DFT results

1. tetragonal SrCu2B2O6 in I4/mcm, Ba on the Sr site (BaSr), 1 of 4 replaced: HSE12s (remark: not the ground state) theoretical largest energy gap near the Fermi level 4.732 eV, theoretical HOMO-LUMO gap 4.732 eV, M_tot per cell 8 Bohr magnetons, largest on-site spin moment 0.772 Bohr magnetons
2. monoclinic YCuAs2 in C2/m, Sb on the As site (SbAs) (4-fold site), 1 of 16 replaced: DFT-PBEsol (remark: doubtful: the cells may differ in a second way, such as a distortion that only some of them made, so their differences needn't come from the stated change) substitution energy 0.80 eV
3. rhombohedral Ga3AlAs3Sb (11-20) in R3m, 6.1 Å thick film: HSEsol theoretical lowest direct bandgap 0.859 eV
4. TaSn in P213: DFT-PBEsol E_form -0.02 eV/atom
5. tetragonal Mn2Fe2Co3 in I4/mmm: PET-OMat-S (machine-learned potential) stiffness matrix element C44 122.1 GPa, Hill-averaged Poisson ratio 0.310, polycrystalline longitudinal sound velocity 5.670 km s⁻¹, transverse wave speed c_T in a polycrystalline solid 2.976 km s⁻¹, Debye temperature from elastic wave velocities 441.9 K
6. trigonal ScNi2P2 in P-3m1, Nb on the Sc site (NbSc), 1 of 6 replaced: PET-OMat-S (machine-learned potential) substitution energy 1.33 eV
7. trigonal NbW3S3Se5 in P3m1, Cl on the S site (ClS) (site 1 of 3), 1 of 9 replaced: rVV10 D(E) averaged from about 0.4 eV below to about 0.4 eV above E_F 0.341 states/eV per atom
8. monoclinic CdGa4P4S in Cm: hybrid DFT (HSE06) theoretical largest energy gap near the Fermi level 2.402 eV, theoretical HOMO-LUMO gap 2.402 eV
9. Hf4ZrS9Te in P3m1: HSE12 D(E) averaged from about 0.4 eV below to about 0.4 eV above E_F 0.137 states/eV per atom
10. cubic Y4RhAl in F-43m, Au on the Rh site (AuRh), 1 of 4 replaced: r2SCAN+SOC substitution energy 0.09 eV
11. hexagonal CaCuBi (10-10) in P-62m, 12.4 Å thick film: DFT-PBEsol specific surface energy 0.72 J m-2
12. hexagonal V4AuC2S in P-6m2, Ni on the vanadium site (Ni(V)) (site 2 of 2), 1 of 16 replaced: hybrid DFT (HSE06) substitution energy 1.78 eV
13. monoclinic Ca2YCu9 in C2/m: EV93 D(E) averaged from about 0.4 eV below to about 0.4 eV above E_F 0.516 states/eV per atom
14. Y4CuIn in P21/m, (100) surface, 10.4 Å film: DFT (r2SCAN) D(E) averaged from about 0.2 eV below to about 0.2 eV above E_F 1.129 states/eV per atom
15. rhombohedral K18Ba18Sb17Te in R3m: DFT (r2SCAN) cell parameter a 15.63 Å, length of lattice vector c 31.37 Å
16. hexagonal Pd2Sn3 in P63/mmc: r2SCAN+SOC volume per atom 21.5 Å3/atom